Crystal  Theory  Remark  Result
Re(0001)/Ti-ended 211 MAX-structured Ti2SC(0001)  r2SCAN+rVV10  -  W_sep 4.93 J/m^2; work of adhesion Wad (at most 2γ_metal) 4.93 J/m^2; contact angle θ 57.5 deg; equilibrium interfacial distance d0 2.32 Å
IrF3(10-14) (R-3c)/BaTiO3(110) (P4mm) junction  r2SCAN+rVV10  -  W_sep 2.67 J/m^2; minimum atom–atom distance between film and substrate 1.89 Å; interface dipole potential step ΔV 2.54 eV
Al(100) (Fm-3m)/RbCl(100) (Fm-3m) junction  r2SCAN+rVV10  this method failed a lab check: work of separation  W_sep 0.224 J/m^2
PdSi(111) (Pnma)/AlSb(110) (F-43m) junction  r2SCAN+rVV10  this method failed a lab check: work of separation  W_sep 1.41 J/m^2
Fm-3m VH2(111) on P63mc AlN(10-10)  r2SCAN+rVV10  this method failed a lab check: work of separation  W_sep 2.25 J/m^2
R-3m NaScO2(10-11) on P63/mmc MoS2(0001), fit 2  r2SCAN+rVV10  -  W_sep 0.328 J/m^2; minimum atom–atom distance between film and substrate 2.71 Å; interface dipole potential step ΔV -0.737 eV
P-3m1 Ag2BaS2(0001) on R-3m KLuS2(10-14)  r2SCAN+rVV10  -  W_sep 0.806 J/m^2; minimum atom–atom distance between film and substrate 2.52 Å; interface dipole potential step ΔV 0.693 eV
C2/m BiSe2(100) on Ia-3 Mg3P2(110)  r2SCAN+rVV10  -  W_sep 1.14 J/m^2; minimum atom–atom distance between film and substrate 2.31 Å; interface dipole potential step ΔV 0.213 eV
PdCu3(100) (Pm-3m)/Cu(100) (Fm-3m) junction, fit 2  r2SCAN+rVV10  -  W_sep 4.17 J/m^2; minimum atom–atom distance between film and substrate 2.51 Å; ΔΦ (film relative to the substrate) 0.132 eV
InN(11-20) (P63mc)/InGaP2(100) (P-4m2) [zincblende (110)] junction  r2SCAN+rVV10  -  W_sep 1.44 J/m^2; minimum atom–atom distance between film and substrate 1.73 Å; interface dipole potential step ΔV -0.391 eV
I41md NbAs(101) on F-43m GaSb(110)  r2SCAN+rVV10  this method failed a lab check: work of separation  W_sep 1.63 J/m^2
SrSi6N8(100) (Imm2)/SnSe(010) (Cmcm) junction  r2SCAN+rVV10  -  W_sep 0.707 J/m^2; minimum atom–atom distance between film and substrate 2.11 Å; interface dipole potential step ΔV 0.399 eV
CaHCl(001) (P4/nmm)/NaLuS2(10-14) (R-3m) junction  r2SCAN+rVV10  -  W_sep 0.722 J/m^2; minimum atom–atom distance between film and substrate 2.66 Å; interface dipole potential step ΔV 0.151 eV
PrScO3(001) (Pnma)/SrCN2(01-12) (R-3m) junction, fit 2  r2SCAN+rVV10  -  W_sep 1.20 J/m^2; minimum atom–atom distance between film and substrate 2.42 Å; interface dipole potential step ΔV 1.17 eV
Fm-3m Co2FeSi(100) on I4/mcm W2B(001)  r2SCAN+rVV10  -  W_sep 6.26 J/m^2; minimum atom–atom distance between film and substrate 2.45 Å; ΔΦ (film relative to the substrate) -0.884 eV
Nb2GaC(0001) (P63/mmc)/PtIn2(111) (Fm-3m) junction, fit 2  r2SCAN+rVV10  -  W_sep 2.96 J/m^2; minimum atom–atom distance between film and substrate 2.74 Å; ΔΦ (film relative to the substrate) 0.646 eV